compound & system & method & remark & result \\
\hline
H-covered Si(001)-2×1 with unrebonded SB steps & reaction SnCl4(g) + H* → SnCl3* + HCl(g) (exchange with a surface group; the two bonds swap partners) at a surface Si atom at a step's edge, 4.73 nm² cell & transition-state theory on HSE06-D3(BJ)//r2SCAN+rVV10 with a CCSD(T) cluster correction & not checked against measurements & log10 k (s⁻¹) for barrier crossing from the adsorbed state, 800 °C 4.2; log10 k (s⁻¹) for barrier crossing from the adsorbed state, 1000 °C 5.6 \\
H/Si$_{0.5}$Ge$_{0.5}$(100)-(2×1) with 1 H on every dimer atom & reaction Si-H* + SiH2Cl2 → Si-SiH2Cl* + HCl (ligand exchange on a hydrogen-ended surface), in-plane supercell area 1.22 nm² & transition-state theory on HSE06-D3(BJ)//r2SCAN+rVV10 & not checked against measurements; one random arrangement of the alloy & log10 k (s⁻¹) for barrier crossing from the adsorbed state, 300 °C -2.9; log10 k (s⁻¹) for barrier crossing from the adsorbed state, 400 °C -0.5 \\
a-SiO$_{2}$ with 4.1 OH/nm² & reaction O-H* + SiPh(OMe)3 → O-SiPh(OMe)2* + MeOH (first ligand exchange), in-plane supercell area 1.45 nm² & transition-state theory on ωB97M-V//r2SCAN+rVV10 & r2SCAN+rVV10 missed its lab check on barriers; one patch of a glass that a learned potential made & log10 k (s⁻¹) for barrier crossing from the adsorbed state, 100 °C -4.9; log10 k (s⁻¹) for barrier crossing from the adsorbed state, 200 °C -1.2; log10 k (s⁻¹) for barrier crossing from the adsorbed state, 300 °C 1.2; log10 k (s⁻¹) for barrier crossing from the adsorbed state, 400 °C 2.8 \\